First-principles data

## PbIn2UBr8 (#2)
HSE06 results
calculated lowest direct bandgap: 2.13 eV

## marcasite-type osmium diphosphide
r²SCAN results
Os 5d PDOS per atom integrated over occupied states: 7.1
occupied Os 5d band centre relative to the VBM: -2.81 eV
P 3p PDOS per atom integrated over occupied states: 3.4
occupied P 3p band centre relative to the VBM: -3.97 eV

## KFeRhCl6 (#149)
r2SCAN+U+rVV10 shifted to the HSE06 gap results
calculated absorption threshold measured from the band-gap energy: 0.03 eV
optical absorption edge at 10 μm⁻¹ (direct transitions only): 3.12 eV
589 nm absorption coefficient due to k-conserving transitions: 0.00 per μm
maximum theoretical PV efficiency for a 0.5-micrometer-thick absorber (direct absorption only): 8.4 %

## thio-LISICON Li4GeS4
r²SCAN results
bulk modulus divided by modulus of rigidity: 1.97
longitudinal wave speed cL: 5.09 km/s
transverse sound velocity: 2.80 km/s
mean sound speed: 3.12 km/s
Debye characteristic temperature: 350 K
κ_min: 0.85 W/m-K

## AgAuZn5 (#74)
r²SCAN results
calculated band gap: 0.00 eV

## SrMgAu (#189)
r²SCAN results
interband ε2 at 0.5 eV: 89
interband ε2 at 0.75 eV: 42
interband ε2 at 1 eV: 26
interband ε2 at 1.25 eV: 21
interband ε2 at 1.5 eV: 18
interband ε2 at 2 eV: 12

## copper(I) sulfide (#166)
r²SCAN results
calculated band gap: 1.01 eV
lab value: Cu2S (P21/c): band gap = 1.2 eV (p-type)

## Mg3HfPt12 (P4/mmm)
r²SCAN results
interband ε2 at 0.5 eV: 62
interband ε2 at 0.75 eV: 47
interband ε2 at 1 eV: 34
interband ε2 at 1.25 eV: 30
interband ε2 at 1.5 eV: 27
interband ε2 at 2 eV: 26